First-principles data

At the DFT (PBE) level, a neutral Sb monovacancy (site 1 of 2) in Ga3AsSb2 (P3m1, no. 156) (24-atom simulation cell) shows a mean outward shift of the defect site's first shell of neighbours of -0.181 Å and a largest shift of a host atom of 0.825 Å.